{"formula": "Pca2_1 ZrO2 (001) slab in vacuum (6 cation layers)", "case": "polar axis c, with 2 × (OH⁻ added on the positive face and H⁺ added on the negative face) per 27 Å² cell, faces named by its polarization as cut", "xc": "one-shot HSE06 on r2SCAN+rVV10 orbitals and geometries", "remark": "not checked against measurements", "parent-crystal ΔE vs. bulk monoclinic (P21/c) [meV per cation]": 62.4}
{"formula": "isolated slab with 6 metal-atom layers built from bulk P42/nmc HfO2 in the (001) orientation", "case": "planes indexed using lattice constants 3.6, 3.6, 5.2 Å, after adsorption of 1 HF on each face of the 25 Å² cell", "xc": "r2SCAN on r2SCAN+rVV10 geometries", "remark": "not checked against measurements", "parent-crystal ΔE vs. bulk monoclinic (P21/c) [meV per cation]": 147.5}
{"formula": "isolated slab with 5 metal-atom layers built from bulk P42/nmc Hf0.5Zr0.5O2 in the (101) orientation", "case": "indexing cell: 3.6 × 3.6 × 5.2 Å, cation order: alternating Hf/Zr planes, H2O coverage: 4 per 45 Å² cell on each face", "xc": "PBEsol on r2SCAN+rVV10 geometries", "remark": "not checked against measurements", "parent-crystal ΔE vs. bulk monoclinic (P21/c) [meV per cation]": 106.6}